Simulation summary

Crystal, Case, Theory, Remark, Result
"the aqueous conversion of [MoO2(HPO4)(OH)(H2O)2]⁻ (octahedral, singlet, ligand bound by 1 phosphoryl O, protonated at phosphoryl O) to [MoO2(HPO4)(OH)(H2O)]⁻ (octahedral, singlet, ligand bound by 2 phosphoryl O, protonated at phosphoryl O)", "balanced by liquid water; ligand, in any protonation state: phosphate", ωB97M-V/SMD//B3LYP-D4 with 12 explicit outer waters and a learned potential's vibrations, not checked against measurements; unsure by about 10 kJ/mol, standard Gibbs energy change at 25 °C 14.0 kJ/mol
hfac ligand decomposition on Ru(0001) (hfac* → CF3C(O)CC(CF3)O* + H*), hfac: hexafluoroacetylacetonate, RPBE//rev-vdW-DF2, not checked against measurements, reaction energy (each species adsorbed separately) -0.13 eV
amorphous In-Ga-Zn oxide (In:Ga:Zn = 1:3:6), nearest metal to an H on metal at an O vacancy holding one H (charge +1), HSE06 ΔSCF on r2SCAN geometries, not checked against measurements; a learned potential made the glass; some sites include a lasting rearrangement of the glass, scatter (1σ) of the core-level Ga 2p binding-energy shift (over 8 sites where that is Ga) 0.28 eV
layered perovskite Sr2TiO4 (Ruddlesden-Popper) with 1 K in place of Sr and 1 Ta in place of Ti for every 4 formula units, "lowest arrangement found, stress-free, space group Pmm2, the ideal Ruddlesden-Popper cell's axes a ≤ b, single domain at 0 K and fixed strain", GGA-PBEsol, "the same calculation in r2SCAN+rVV10 missed its lab check; the cell is polar, so this may be a frozen ferroelectric's response", permittivity between fields of ±1 MV/cm (along b) 96.6; polarization induced by 1 MV/cm (along b) 8.46 μC/cm²; energy density stored at 1 MV/cm (along b) 3.68 J/cm³